* OsSi4Sb4 (#1): PET-OMAD-S (machine-learned potential) bulk modulus B 85 GPa
* W2SiGe (#47): PBEsol bulk modulus B 221 GPa
* KInGe (P-6m2): MACE-MPA-0 (machine-learned potential) bulk modulus B 25 GPa
* NaAgTe (#194): PBEsol bulk modulus B 31 GPa
* Pt2AuCu (#123): MACE-MPA-0 (machine-learned potential) bulk modulus B 175 GPa
* La2Cl3I3 (#174): PBEsol bulk modulus B 32 GPa
* KGaSnS4 (#82): rev-vdW-DF2 bulk modulus B 20 GPa
* Cu2AgSn2 (#164): PET-OMAD-S (machine-learned potential) bulk modulus B 79 GPa